indium gallium selenide InGaSe2 in P-3m1, #164, nanosheet, 1 layer
functional: DFT-LDA
remark: doubtful
VBM depth below vacuum: 6.06 eV

brucite-type H2FeO2, nanosheet, 1 layer
functional: r²SCAN+rVV10
VBM depth below vacuum: 1.32 eV

BP in P6_3/mmc, #194, nanosheet, 2 layers
functional: DFT (r2SCAN)
VBM depth below vacuum: 5.34 eV

tin beryllium sulfide SnBeS2 in Cm, #8, nanosheet, 1 layer
functional: HSE06@PBE
remark: doubtful
VBM depth below vacuum: 6.29 eV

(110) B3 ZnO surface, 9.7 Å film
functional: HSE06@PBE
VBM depth below vacuum: 7.52 eV
observed: ZnO (P63mc): ionisation energy = 8 eV (approximate)

SnPbSSe, nanosheet
functional: WC
VBM depth below vacuum: 4.19 eV

cassiterite (SnO2), (110) face, 6.8 Å film
functional: HSE06@PBE
VBM depth below vacuum: 9.11 eV
observed: SnO2 (P42/mnm): ionisation energy = 8.6 eV

(001) SnGeSi surface in C2/m, #12, 10.6 Å film, hydrogen-capped
functional: hybrid DFT (HSE06)
VBM depth below vacuum: 5.05 eV